DFT results

With LDA, we obtain for CuSn2Sb3 [Cc] a DOS near EF (about ±0.4 eV) of 0.161 states/eV per atom.
With HSE06, we obtain for a (001) film of Ba4PbAt4 (about 11 Å thick (on the ordered crystal's own axes), with I for the outermost At) a CBM depth below vacuum of 2.44 eV.
Calculations on the (11-20) surface of BaLaTe2 [R-3m] (11.6 Å film) with rMS-RPBEl yield a vacuum work function of 2.15 eV.
Calculations on TiNi4 [I4/m] with r2SCAN yield a volume per atom of 11.3 Å3/atom.
Calculations on a substitutional lutetium impurity at the yttrium site (LuY) (12-fold site) in Y4O [Pm-3m] (site fraction 1/32) with PET-MAD-S 1.6 (machine-learned potential) yield a substitution energy E_sub of -0.12 eV.
Calculations on a substitutional sulfur impurity at the nitrogen site (SN) (next to 4 Sc) in ordered Sc0.5Al0.5N [R3m] (site fraction 1/16) with r2SCAN+D3(BJ)-ATM yield a substitution energy E_sub of 1.58 eV.
With r2SCAN+SOC, we obtain for the (001) surface of Sc3Hf2N4 [C2/m] (13.4 Å film) a calculated band gap of 0.00 eV.
Calculations on a substitutional arsenic impurity at the phosphorus site (AsP) in RbZnP [P6_3/mmc] (site fraction 1/18) with r2SCAN yield a cell parameter a of 4.090 Å, a unit-cell parameter c of 10.87 Å, a mean distance between the dopant and its 3 nearest neighbours of 2.434 Å and a relative change in volume per atom of 0.477 %.
With r2SCAN+rVV10, we obtain for the (100) surface plane of β-AgGaO2 (8.2 Å thick layer) an ionization potential of 5.73 eV.
Calculations on a neutral Cd vacancy in RaCdSbF [P4/nmm] (32-atom cell) with PBEsol yield a calculated max. energy gap near EF of 0.392 eV and a calculated highest occupied to lowest unoccupied eigenvalue gap of 0.000 eV.
With LDA, we obtain for a substitutional germanium impurity at the phosphorus site (GeP) in P2S5 [C2/c] (site fraction 1/8) a net μ_spin per cell of 0.993 μ_B and a largest single-site spin moment (m_max) of 0.512 μ_B.
With vdW-DF-cx, we obtain for a neutral aluminum vacancy defect (VAl) (site 1 of 3) in ordered In0.25Al0.75P [R3m] (cell size N_atoms = 32) a net μ_spin per cell of 0.942 μ_B and a largest single-site spin moment (m_max) of 0.105 μ_B.
Calculations on GdSeO3Cl [Pnma] with MACE-MPA-0 (machine-learned potential) yield a volume per atom of 19.5 Å3/atom.
Calculations on AgZnPO4 [I-4] with SevenNet-0 (machine-learned potential) yield a bulk modulus B of 69 GPa.
With PBEsol+SOC, we obtain for Ta2NbMoB4 [Amm2] a DOS near EF (about ±0.4 eV) of 0.316 states/eV per atom.
Calculations on a substitutional arsenic impurity at the carbon site (AsC) (4-fold site) in GeSi3C3Sn [Amm2] (site fraction 1/12) with LDA yield a DOS near EF (about ±0.4 eV) of 0.128 states/eV per atom.
With mBEEF, we obtain for TiV3N2 [Imma] a calculated band gap of 0.00 eV.
Calculations on TiTaO4 [P2/c] with r2SCAN+rVV10 yield a formation energy of -3.19 eV per atom.
Calculations on HfZrMoO6 [Cm] with LDA yield a largest single-site spin moment (m_max) of 0.979 μ_B.
With r2SCAN, we obtain for the (010) surface plane of Ni2Si [Pmmn] (5.6 Å thick layer) an average nearest-neighbor distance of 2.306 Å, a film thickness t from the outermost nuclear positions of 4.001 Å and a minimum atomic pair distance r_min of 2.291 Å.
With PBEsol, we obtain for a substitutional gallium impurity at the silicon site (GaSi) (site 7 of 7) in GeSi13 [Cm] (site fraction 1/65) (remark: doubtful) a substitution energy E_sub of 0.41 eV.
With PET-OMat-S (machine-learned potential), we obtain for SrMg5In6 [Cmmm] (remark: doubtful: it relaxed to a cell whose proportions differ from the given one's by over 8%) a lowest q = 0 optical phonon frequency ν_opt (minus sign if imaginary) of 44.94 cm⁻¹.
With r2SCAN+D3(BJ)-ATM, we obtain for Ti2Nb5Mo [I4/mmm] a volume per atom of 17.2 Å3/atom.
Calculations on the (010) surface plane of Ti2Te3 [C2/m] (3.7 Å thick layer) with HSE06 yield a calculated band gap of 1.16 eV.